{"compound": "Sc3RuBr4", "space_group": "P21/m, #11", "method": "r2SCAN+rVV10", "calculated density [g/cm3]": 4.59, "E_hull (compound itself excluded from the hull) [meV per atom]": 58, "cohesive energy (E_coh) [eV/atom]": 4.60}
{"compound": "ZrSnGe", "space_group": "P4/nmm", "method": "DFT-r2SCAN", "calculated density [g/cm3]": 7.29, "E_hull (compound itself excluded from the hull) [meV per atom]": 191, "cohesive energy (E_coh) [eV/atom]": 4.65, "total DOS at the Fermi energy [per eV per atom]": 0.58}